| crystal | symmetry | system | theory | remark | result |
|---|---|---|---|---|---|
| GaEt3 adsorbed on bare θ-TaN(0001), ending in Ta | - | non-dissociative adsorption, θ = 1.12 nm⁻² | rev-vdW-DF2 | the surface is metastable, as it has a lower form; at best metastable, as a reacted form is lower in r2SCAN+rVV10 | shortest bond from adsorbate Ga to surface Ta 2.74 Å |
| alpha-quartz GeO2 | No. 152 | Al–vacancy defect pair (AlGe–VO), charge 0, spin 1/2, about C1 symmetry, nucleus: O with 2 Ge at 1.74 to 1.78 Å, 1.78 Å from the atom with the most spin | PBEsol on HSE06 geometries | the sign means little, as η is near 1 | quadrupole coupling eQVzz/h of ¹⁷O -6.40 MHz |
| otherwise H-covered diamond(001)-2×1 | - | reaction F* + H* → HF(g) (recombinative desorption) at the two atoms of one dimer (C-F and C-H), 1.01 nm² cell | transition-state theory on RPBE//r2SCAN+rVV10 | r2SCAN+rVV10 missed its lab check on barriers | log10 of the rate constant of crossing the barrier in s⁻¹ (700 °C) 0.1; log10 of the rate constant of crossing the barrier in s⁻¹ (900 °C) 2.7; log10 of the rate constant of crossing the barrier in s⁻¹ (1100 °C) 4.5 |
| 2-atom Re cluster on CH3-terminated Si(111), with one CH3 per top-layer Si atom | - | not reacted with the substrate | r2SCAN+rVV10 | this method missed its lab check; rests on an intact structure that is metastable against reacting with the surface | energy of the heaped or upright form less the flat-lying form 0.08 eV |
| a free-standing (110) film of 10 cation layers cut from zinc blende (F-43m) GaN | - | indexed on a 4.5 × 4.5 × 4.5 Å cell, 2×2 cell, with 6 H2O taken up on each face per 57 Å² cell | PBEsol on r2SCAN+rVV10 geometries | not checked against measurements; some molecules are loosely bound and turn easily; sensitive to the arrangement of H | magnitude of the difference between its faces' vacuum levels 0.01 eV |
| H3O⁺-assisted B–O bond scission by aqueous H3PO4 in the B(OH)F–OSi(OH)3 cluster model of borosilicate glass | - | 3 extra explicit H2O, [preassociated etchant] = 1 M, associative mechanism | PBE0-D3(BJ)/SMD//B3LYP-D4 | this method missed its lab check | Gibbs energy barrier at 25 °C (largest rise from the reactants or any minimum reached first) 52.9 kJ/mol; log10 of the Eyring rate per bond in s⁻¹ (25 °C, 1 mol/L of preassociated etchant) 3.5 |
| m-HfO2(-111) fluorinated to 18.3 F atoms/nm² | - | one impact of a neutral 25 eV Ar atom, incident at 30° from the normal, on a line that passes 1.02 Å from F 1.2 Å above the top and 1.97 Å from F 1.0 Å above the top, slab at 0 K | r2SCAN molecular dynamics | not checked against measurements; the total energy wasn't well conserved; one trajectory, not a mean | kinetic energy of the reflected Ar 3.35 eV; share of its energy that the reflected Ar keeps 13.4 % |
| Si2N2O | Cmc21 | N on O's site next to O on N's site, in its lowest form at each charge | r2SCAN meta-GGA | the supercell may bias an open shell's anisotropy; not checked against measurements | lowest principal value of the elastic dipole (positive if it expands the crystal) (charge +1, Fermi level at the valence band top) -4.1 eV; middle principal value of the elastic dipole (positive if it expands the crystal) (charge +1, Fermi level at the valence band top) -2.0 eV; highest principal value of the elastic dipole (positive if it expands the crystal) (charge +1, Fermi level at the valence band top) 1.7 eV |